Computed values

B4 zinc monoxide, under biaxial strain of -1% in the (0001) plane; Tersoff (force field); energy relative to the unstrained cell: 1.645 meV/atom; mean in-plane stress, positive in tension: -2.258 GPa
B2NAs (space group P-4m2), under biaxial strain of +1% in the (001) plane; LDA; energy relative to the unstrained cell: 2.642 meV/atom; mean in-plane stress, positive in tension: 4.453 GPa
rhombohedral barium metatitanate, under biaxial strain of +1.5% in the (0001) plane; rigid-ion Morse (force field) (remark: doubtful); energy relative to the unstrained cell: 6.495 meV/atom; mean in-plane stress, positive in tension: 5.286 GPa
NaNO2 (sodium nitrite) (space group Imm2), sheared by +2.25% between the [010] and [100] axes; GGA-PBE; energy relative to the unstrained cell: 0.281 meV/atom; shear stress: 0.222 GPa
delafossite CuGaO2 (space group R-3m), +2.4% biaxial strain in the (0001) plane, other dimensions held; GGA-PBEsol; energy relative to the unstrained cell: 11.58 meV/atom; mean in-plane stress, positive in tension: 7.085 GPa
hcp Li (space group P63/mmc), +1.5% uniaxial strain along [0001]; MEAM (force field); energy relative to the unstrained cell: 0.353 meV/atom; uniaxial stress, positive in tension: 0.357 GPa
SnSi3 (space group P-4m2), (001) plane strained biaxially by +1.5%, remaining dimensions unchanged; optB88-vdW; energy relative to the unstrained cell: 5.238 meV/atom; mean in-plane stress, positive in tension: 2.169 GPa
B3N2As (space group I-4m2), -2% [100] uniaxial strain; PET-MAD-S 1.6+D3(BJ) (machine-learned potential); energy relative to the unstrained cell: 4.082 meV/atom; uniaxial stress, positive in tension: -7.759 GPa
T2-MgAl2C2, +1% [11-20] uniaxial strain; PET-OMat-S (machine-learned potential); energy relative to the unstrained cell: 0.690 meV/atom; uniaxial stress, positive in tension: 2.102 GPa
zinc-blende gallium monophosphide, (001) plane strained biaxially by +1.6%, remaining dimensions unchanged; PET-OMAD-S (machine-learned potential); energy relative to the unstrained cell: 5.456 meV/atom; mean in-plane stress, positive in tension: 2.638 GPa
GeSiC2 (space group R3m), (0001) plane strained biaxially by +3%, remaining dimensions unchanged; PET-OMAD-S+D3(BJ) (machine-learned potential); energy relative to the unstrained cell: 30.71 meV/atom; mean in-plane stress, positive in tension: 13.29 GPa
GaAl2N3 (space group I4/mmm), under biaxial strain of -1.5% in the (100) plane; CHGNet 0.3.0 (machine-learned potential); energy relative to the unstrained cell: 6.063 meV/atom; mean in-plane stress, positive in tension: -6.946 GPa
face-centered cubic gold, under biaxial strain of -2% in the (001) plane; EAM (force field); energy relative to the unstrained cell: 3.371 meV/atom; mean in-plane stress, positive in tension: -1.700 GPa
B3 aluminium arsenide, +1% [111] uniaxial strain; PET-OMat-S (machine-learned potential); energy relative to the unstrained cell: 0.920 meV/atom; uniaxial stress, positive in tension: 1.238 GPa
cubic zirconium(III) nitride, sheared by +1.5% between the [110] and [001] axes; PET-MAD-S 1.6 (machine-learned potential); energy relative to the unstrained cell: 0.827 meV/atom; shear stress: 1.465 GPa
cubic aluminum monophosphide, under biaxial strain of +0.5% in the (001) plane; PET-OMat-S (machine-learned potential); energy relative to the unstrained cell: 0.392 meV/atom; mean in-plane stress, positive in tension: 0.614 GPa
β-elemental tin, under biaxial strain of +1.5% in the (001) plane; GFN1-xTB (tight binding); energy relative to the unstrained cell: 8.176 meV/atom; mean in-plane stress, positive in tension: 3.591 GPa
GaAlP2 (space group P-4m2), (110) plane strained biaxially by +3.6%, remaining dimensions unchanged; PET-OMAD-S (machine-learned potential); energy relative to the unstrained cell: 27.49 meV/atom; mean in-plane stress, positive in tension: 5.615 GPa
zinc-blende gallium monoarsenide (space group F-43m), uniaxial ε_[110] = -1.5%, ε⊥ = 0; WC; energy relative to the unstrained cell: 2.170 meV/atom; uniaxial stress, positive in tension: -2.031 GPa
Ti (titanium) (space group Fm-3m), (111) plane strained biaxially by +1.6%, remaining dimensions unchanged; GFN1-xTB (tight binding); energy relative to the unstrained cell: 12.88 meV/atom; mean in-plane stress, positive in tension: 5.114 GPa
wurtzite AlN (space group P63mc), -0.5% biaxial strain in the (10-10) plane; MEAM (force field); energy relative to the unstrained cell: 0.487 meV/atom; mean in-plane stress, positive in tension: -1.500 GPa
Sc2InN3 (space group I4/mmm), under biaxial strain of +0.75% in the (001) plane; GGA-PBEsol; energy relative to the unstrained cell: 1.461 meV/atom; mean in-plane stress, positive in tension: 2.811 GPa
InB3N4 (space group P-43m), under biaxial strain of -0.75% in the (001) plane; MACE-MPA-0 (machine-learned potential); energy relative to the unstrained cell: 1.119 meV/atom; mean in-plane stress, positive in tension: -2.919 GPa
cubic cadmium monosulfide (space group F-43m), +2.4% [111] uniaxial strain; Stillinger-Weber (force field); energy relative to the unstrained cell: 4.886 meV/atom; uniaxial stress, positive in tension: 2.623 GPa
periclase (magnesium monoxide), (001) plane strained biaxially by +2.4%, remaining dimensions unchanged; PET-OMAD-S (machine-learned potential); energy relative to the unstrained cell: 11.80 meV/atom; mean in-plane stress, positive in tension: 7.725 GPa
wurtzite carborundum, under biaxial strain of +1% in the (10-10) plane; PET-OMat-S+D3(BJ) (machine-learned potential); energy relative to the unstrained cell: 3.492 meV/atom; mean in-plane stress, positive in tension: 5.335 GPa
rock-salt strontium monoselenide (space group Fm-3m), under biaxial strain of -1.5% in the (001) plane; r²SCAN; energy relative to the unstrained cell: 5.694 meV/atom; mean in-plane stress, positive in tension: -1.912 GPa
BeZnSeTe (space group P3m1), under biaxial strain of +1.5% in the (0001) plane; GGA-PBEsol; energy relative to the unstrained cell: 3.973 meV/atom; mean in-plane stress, positive in tension: 1.942 GPa
layered LiRhO2, under biaxial strain of -2% in the (0001) plane; PET-OMAD-S (machine-learned potential); energy relative to the unstrained cell: 6.832 meV/atom; mean in-plane stress, positive in tension: -5.928 GPa
rock-salt titanium(III) nitride (space group Fm-3m), +2% [111] uniaxial strain; SevenNet-l3i5 (machine-learned potential); energy relative to the unstrained cell: 3.983 meV/atom; uniaxial stress, positive in tension: 6.763 GPa
SiGe (space group P-3m1), uniaxial ε_[0001] = +3.6%, ε⊥ = 0; GGA-PBEsol; energy relative to the unstrained cell: 15.11 meV/atom; uniaxial stress, positive in tension: 6.096 GPa
rutile tin(IV) oxide, under biaxial strain of +0.75% in the (001) plane; PET-MAD-S 1.6 (machine-learned potential); energy relative to the unstrained cell: 1.333 meV/atom; mean in-plane stress, positive in tension: 2.316 GPa